We ran DFT (r2SCAN) on an O atom (bonded to 1 In, 1 Ga and 1 Zn; 3.19 Å from the defect) at interstitial H (charge -1; as a hydroxyl; nearest metals Zn at 2.5 Å, Ga at 2.6 Å, Zn at 2.6 Å, Ga at 2.8 Å and In at 2.8 Å) in amorphous phase of InGaZnO4 (270 K/ps quench) (remark: not checked against measurements; a learned potential made the glass; it may ionize in a larger cell; metals trap two of the electrons, and in HSE06 such forms are almost never as stable as charge +1; without the cell's charged background, about 0.2 eV higher per unit of positive charge; with the core hole its sign may differ) and found that its O 1s binding energy shift in the initial-state approximation, relative to the O mean in the pristine film is -0.35 eV and its initial-state O 1s core-level binding energy shift relative to the same atom in the defect-free structure is -0.04 eV.

We ran DFT (r2SCAN) on the iridium interstitial in α-quartz SiO2 (net spin 0 μB at charge -1 and 1 μB at charge -2, in a metastable form at charge -1) (remark: such barriers missed their lab check, and real ones can be far lower) and found that its classical activation energy for electron capture at charge -1, from the CC diagram is 0.00 eV and its Marcus electron-capture barrier, q = -1 is 0.00 eV.

When an isolated pair of neutral Kr and Ba atoms (lowest electronic state found, spin-unrestricted) is calculated with scalar-relativistic r2SCAN (remark: spin-contaminated, so the true ground state's may differ), the N↑ − N↓ at 1.3 Å separation is 0.00 and the N↑ − N↓ at 1.4 Å separation is 2.

When the B–Pd pair (neutral atoms, isolated) (lowest electronic state found, relative to the separate atoms) is calculated with scalar-relativistic PBE0 (remark: not checked against measurements), the E_int at R = 1.5 Å is -2.498 eV.

When the band of the bend of NH bonded to two Si (the 3rd highest in wavenumber of 4 such; one mode per cell) at the reacting site after the step N-H* + Si(nPr)Cl3 → N-Si(nPr)Cl2* + HCl on β-Si3N4(0001) functionalized with NH2 at 6.0/nm² and NH at 6.0/nm² (1.5 nm² cell) is calculated with DFT (PBEsol) (remark: not checked against measurements; the product may have lower forms; rough, from few k-points), the total in-plane IR intensity per cell (both components added) is 230 km/mol.

When the reaction Si3H8(g) → Si2H5* + SiH3* (dissociative adsorption; Si2H5 goes to the Si atom and SiH3 to the Ge atom) at neighbouring atoms of two dimers in one row (bare Si and bare Ge) on otherwise H-saturated Si(001)(2×1) (2.36 nm² cell) is calculated with rev-vdW-DF2//r2SCAN+rVV10 (remark: r2SCAN+rVV10 missed its lab check on barriers; a lower path may exist), the activation energy from the adsorbed state is 0.33 eV, the transition-state energy relative to the separated reactants is -0.50 eV, the ΔE‡_rev is 1.98 eV and the effective energy barrier (largest climb from any state to any later state on the path) is 0.33 eV.

When substitutional Pd on the Mo site in freestanding 2H-MoS2 monolayer is calculated with hybrid DFT (HSE06) (remark: such values missed their lab check), the acceptor ionization energy (0/−) is 1.61 eV, the (0/−) level's depth below the conduction band minimum is 0.61 eV, the (0/-1) charge transition level relative to the vacuum level is -4.77 eV, the (−/2−) level relative to the valence band maximum is 2.63 eV, the (−/2−) level's depth below the conduction band minimum is -0.41 eV and the (-1/-2) charge transition level relative to the vacuum level is -3.75 eV.

When Zn/Ta co-doped zinc-blende AlN (4.17% Zn and 2.08% Ta, as fractions of cation sites) (stress-free, one quasi-random Al45Zn2TaN48 cell) is calculated with r2SCAN+rVV10 (remark: not checked against measurements), the ΔE relative to wurtzite is 57.0 meV per formula unit.

We ran hybrid DFT (HSE06) on Y on Hf's site in HfSiO4 (space group I41/amd) (in its lowest form at each charge) (remark: the supercell may bias an open shell's anisotropy; not checked against measurements) and found that its hydrostatic strain-induced shift in formation energy for charge state q = 0 at ΔV/V = -1.5% is 214 meV, its hydrostatic strain-induced shift in formation energy for charge state q = 0 at ΔV/V = +1.5% is -214 meV, its formation enthalpy change of the defect in charge state 0 with -2% equibiaxial strain in the (001) plane is 327 meV, its formation enthalpy change of the defect in charge state 0 with +2% equibiaxial strain in the (001) plane is -303 meV, its strain-induced shift in formation energy for the lowest-energy defect orientation, uniaxial stress along [100], -1% strain, q = 0 is 71 meV and its strain-induced shift in formation energy for the lowest-energy defect orientation, uniaxial stress along [100], +1% strain, q = 0 is -80 meV.

We ran PBE0-D3(BJ)/SMD//B3LYP-D4 with no outer waters on the aqueous conversion of [Co(C3H2O4)(OH)(H2O)3]⁻ (octahedral, quartet, ligand bound by 2 carboxyl O) to [Co(C3H2O4)(OH)(H2O)2]⁻ (trigonal bipyramidal, quartet, ligand bound by 2 carboxyl O) (balanced by liquid water; ligand, in any protonation state: malonate) (remark: not checked against measurements) and found that its standard free energy change ΔG° at 25 °C is -14.0 kJ/mol.

When the Cr–Au pair (neutral atoms, isolated) (lowest electronic state found, relative to the separate atoms) is calculated with scalar-relativistic r2SCAN (remark: not checked against measurements), the E_int at R = 0.3 Å is 10471.6 eV, the E_int at R = 0.35 Å is 6969.3 eV, the E_int at R = 0.4 Å is 4742.2 eV, the E_int at R = 0.45 Å is 3329.4 eV, the E_int at R = 0.5 Å is 2405.7 eV and the E_int at R = 0.6 Å is 1319.9 eV.

We ran r2SCAN+rVV10 on rev-vdW-DF2 geometries on an ordered monolayer of the alcohol C10H5F17O (R-OH → RO* + H*, R = 1H,1H,2H,2H-perfluorodecyl, H* on a surface anion) on bare α-Al2O3(0001) slab (3.41 molecules per nm², 2 per cell) (remark: not checked against measurements) and found that its monolayer formation energy per molecule from the uncoated substrate and the vapor (negative values favorable) is -2.78 eV.

When MoF6(ads) → MoF5(ads) + F(ads) on Mo(110) at a NH precoverage of 5.3 nm⁻² (1.12 nm² cell) is calculated with rev-vdW-DF2 (remark: this method missed its lab check on clean surfaces' barriers; the layer rearranges into a higher form than its reference, and a lower one may exist; DFT didn't follow the whole path; the saddle is mainly another motion than the bond's breaking), the activation energy from the adsorbed reactant is 0.03 eV.

When the gas-phase dissociative ionization e⁻ + TeMe → Te + CH3⁺ + 2 e⁻ is calculated with PBE0-D3(BJ)//ωB97X-D3(BJ) (remark: not checked against measurements), the reaction threshold energy from thermochemistry at 0 K is 12.29 eV.

When an O atom (bonded to 2 Ga and 1 Zn; 3.16 Å from the defect) at an O vacancy (charge +2; the missing O was bonded to 3 Ga; nearest metals Ga at 2.3 Å, Ga at 2.6 Å, Ga at 2.8 Å, Ga at 2.8 Å and Zn at 2.9 Å) in a-In–Ga–Zn–O with cation ratio In:Ga:Zn = 1:3:2 is calculated with DFT (r2SCAN) (remark: such values missed their lab check; a learned potential made the glass), the ¹⁷O quadrupolar coupling constant C_Q is 5.94 MHz and the asymmetry parameter of the nuclear quadrupole interaction is 0.49.

When gallium-site hafnium in CuAu-ordered GaAlAs2 (an ordered alloy, with the pure elements as reservoirs) is calculated with hybrid DFT (HSE06) (remark: a hybrid suits this metal reservoir poorly; not checked against measurements), the midgap formation energy is 0.67 eV, the q minimizing the formation energy E_f(q) at EF = Eg/2 above the VBM is 1 e, the charge-state +1 formation energy (EF at the VB maximum) is -0.25 eV and the charge-state 0 formation energy (EF at the VB maximum) is 1.21 eV.

We ran r2SCAN+rVV10 on polar o-HfO2 with 3.12% of the cations replaced by Sr and 1.56% of the O sites left vacant as compensation ((001) film at 0% biaxial strain, one quasi-random Hf31SrO63 cell, lowest unconstrained path found for polarization reversal in 32 formula units) and found that its volume per cation site (TS) is 33.38 Å3 and its calculated energy gap (at the transition state) is 4.24 eV.

When gaseous TaCl4(dmp) (name: tetrachloro(3-dimethylaminopropyl)tantalum) is calculated with ωB97M-V without VV10//ωB97X-D3(BJ), the μ is 5.05 D.

When B2 LuRh (r2SCAN structure) is calculated with PBEsol + Boltzmann transport with a constant mean free path (remark: not checked against measurements), the transverse ordinary magnetoresistance Δρ/ρ0 (three-axis mean, B × mean free path = 100 T·nm) is 3.7 %, the transverse ordinary magnetoresistance Δρ/ρ0 (three-axis mean, B × mean free path = 1000 T·nm) is 68 %, the three-axis-averaged longitudinal orbital magnetoresistance at Bλ = 100 T·nm is 0.34 % and the three-axis-averaged longitudinal orbital magnetoresistance at Bλ = 1000 T·nm is 3.9 %.

We ran ωB97M-V//ωB97X-D3(BJ) on SnCl2(NH2)2⁻(g) → SnCl(NH2)2⁻(g) + Cl(g) (remark: not checked against measurements) and found that its ΔE_diss(0 K) is 2.58 eV.

When CH2NH2(ads) → CH2(ads) + NH2(ads) on hexagonal MoSi2(10-11) (Si termination) is calculated with rev-vdW-DF2, the dTS(C-N), breaking bond is 2.24 Å, the transition-state imaginary-mode wavenumber with immobile slab atoms, sign dropped is 347 cm⁻¹, the net charge on the adsorbate at the saddle point (Bader partitioning) is -1.17 e and the change in forward activation energy on including zero-point energy is -0.16 eV.

We ran r2SCAN-D4//ωB97X-D3(BJ) on the gas-phase dissociative electron attachment e⁻ + SiOCl → SiCl + O⁻ (remark: not checked against measurements) and found that its reaction threshold energy from thermochemistry at 0 K is 4.33 eV.

When gaseous Si(CF3)2⁻ (doublet, anion of: bis(trifluoromethyl)silicon) is calculated with ωB97X-D3(BJ), the net atomic charge of silicon in the Hirshfeld scheme is -0.26 e, the Hirshfeld charge on each trifluoromethyl ligand is -0.37 e, the Hirshfeld atomic spin population of silicon is 0.80 and the Hirshfeld spin population on each trifluoromethyl ligand is 0.10.

When hafnium-site technetium in monoclinic HfO2 (space group P21/c, No. 14) (net spin 3 μB at charge 0 and 2 μB at charge -1) is calculated with hybrid DFT (HSE06) (remark: the host also self-traps holes; such energies were too low in their lab check), the classical (Franck-Condon) emission energy for radiative hole capture at charge -1 is 3.05 eV and the E_opt (vertical), hole photoionization to the valence band from charge 0 is 4.75 eV.